DFT results

We ran PET-OMAD-S (machine-learned potential) on Nb<sub>6</sub>SnSb (niobium tin antimonide) (#200) (remark: doubtful: the cell and its end members may not have kept one structure) and found that its enthalpy of mixing ΔH<sub>mix</sub> from the Pm-3n end members Nb<sub>3</sub>Sn and Nb<sub>3</sub>Sb is -4.458 meV atom⁻¹.